Simulation summary

Crystal & Space group & System & Functional & Remark & Substitution energy [eV] \\
\hline
Ga2AlP2As & P3m1, No. 156 & Si_As defect, 1-in-4 replacement & MACE-MPA-0+D3(BJ) (machine-learned potential) & - & 1.19 \\
TiSi & Cmmm, No. 65 & Nb_Ti defect, 1-in-16 replacement & r2SCAN meta-GGA & - & 0.38 \\
CaCu5-type YNi5 & - & Sr_Y defect, 1-in-6 replacement & DFT-LDA & doubtful: it includes the strain energy of another functional's geometry & 2.27 \\
PbC2O4 & P-1, No. 2 & N_C defect (site 1 of 2), 1-in-8 replacement & rev-vdW-DF2 & - & 2.95 \\
beta-GaN & - & C_N defect, 1-in-16 replacement & PBE+D3(BJ) & doubtful: it includes the strain energy of another functional's geometry & 3.42 \\
GaAl5N6 & P3m1, No. 156 & Ge_Al defect (site 3 of 5), 1-in-20 replacement & DFT (PBEsol) & - & 4.53 \\
SnGeSiN4 & Pm, No. 6 & In_Sn defect (site 1 of 2), 1-in-4 replacement & PBE+D3(BJ) & doubtful: it includes the strain energy of another functional's geometry & 1.55 \\
AgP2 & P21/c, No. 14 & Sn_P defect (5-fold site), 1-in-16 replacement & PET-OMat-S (machine-learned potential) & - & 0.41 \\
ordered Mg0.8Zn0.2O & R-3m, No. 166 & F_O defect (site 3 of 3), 1-in-20 replacement & DFT-LDA & doubtful: it includes the strain energy of another functional's geometry & 1.38 \\
low cristobalite (SiO2) & - & B_Si defect, 1-in-8 replacement & PBE+D3 & doubtful: it includes the strain energy of another functional's geometry & 3.60 \\
ordered SnS1.25Se0.75 & P3m1, No. 156 & Al_Sn defect (site 2 of 4), 1-in-12 replacement & PET-MAD-S 1.6+D3(BJ) (machine-learned potential) & - & -0.70 \\
cubic diamond (C) & - & Ge_C defect, 1-in-54 replacement & DFT (PBE) & doubtful: it includes the strain energy of another functional's geometry & 7.13 \\
zinc-blende GaAs & F-43m & Al substituting for Ga, 1 in 16 & DFT-LDA & doubtful: it includes the strain energy of another functional's geometry & -0.34 \\
InGaO3 & P63/mmc & Cd substituting for Ga, 1 in 6 & PET-OMat-S (machine-learned potential) & - & 3.26 \\
Ba2CaMoO6 & I4/m, No. 87 & La_Ba defect, 1-in-6 replacement & r2SCAN+D3(BJ) & doubtful: it includes the strain energy of another functional's geometry & -0.57 \\
SiGe & R-3m & P substituting for Ge, under -1% of biaxial strain in the (0001) plane ({111} on the underlying cubic axes), 1 in 14 & MACE-MPA-0 (machine-learned potential) & - & -0.20 \\
TiO2-II & - & N_O defect, 1-in-16 replacement & DFT (PBEsol) & - & 5.01 \\
OsO3 & Pm-3m & Cl substituting for O, 1 in 24 & r2SCAN meta-GGA & doubtful & 1.90 \\
Ba2ScTaO6 & Amm2, No. 38 & Cl_O defect (next to 2 Ta), 1-in-18 replacement & SCAN & doubtful: it includes the strain energy of another functional's geometry & 3.56 \\
Y2Al3SnSi & Cm, No. 8 & In_Sn defect, 1-in-4 replacement & DFT (PBE) & doubtful: it includes the strain energy of another functional's geometry & 0.25 \\
Cu2Al5 & P-1, No. 2 & Ga_Al defect (next to 8 Al and 4 Cu), 1-in-25 replacement & PET-OMat-S (machine-learned potential) & - & 0.19 \\
Ba2PCl & R-3m, No. 166 & Se_Cl defect, 1-in-7 replacement & PET-OMat-S (machine-learned potential) & - & 1.23 \\
Ga2AlN3 & P3m1, No. 156 & O_N defect (next to 4 Ga), biaxially strained by +4.5% in the (0001) plane ({111} in cubic notation), substituted fraction 1/12 & optB88-vdW & doubtful: it includes the strain energy of another functional's geometry & -0.78 \\
AuCuSn2 & R3, No. 146 & Ga_Au defect (site 1 of 3), 1-in-6 replacement & DFT (PBEsol) & - & 0.51 \\
ordered Ga0.5Al0.5P & P-4m2, No. 115 & Ge_Al defect, 1-in-8 replacement & DFT (PBE) & - & 2.12 \\
β-HGaO2 & - & Ge_Ga defect, 1-in-8 replacement & PBEsol+D3 & doubtful: it includes the strain energy of another functional's geometry & 2.36 \\
ordered Ga0.5Al0.5As & P3m1, No. 156 & Pb_Al defect (site 3 of 3), 1-in-12 replacement & DFT (PBEsol) & doubtful: it includes the strain energy of another functional's geometry & 1.95 \\
rutile GeO2 & P42/mnm & Fe substituting for Ge, 1 in 8 & optB88-vdW & doubtful: it includes the strain energy of another functional's geometry & 1.29 \\
Pb3S2Se & I4/mmm & I substituting for S, 1 in 10 & r2SCAN meta-GGA & doubtful: it includes the strain energy of another functional's geometry & 0.84 \\
SrAl2Si2 & P-3m1, No. 164 & Ba_Sr defect, 1-in-6 replacement & DFT (PBE) & - & 0.22 \\
ordered Sn0.2Ge0.8 & Cm, No. 8 & As_Sn defect (site 2 of 2), 1-in-6 replacement & PET-OMAD-S (machine-learned potential) & - & 0.15 \\
ordered Ga0.875Al0.125As & Pm, No. 6 & N_As defect (site 1 of 6), 1-in-16 replacement & MACE-MPA-0 (machine-learned potential) & - & 0.99 \\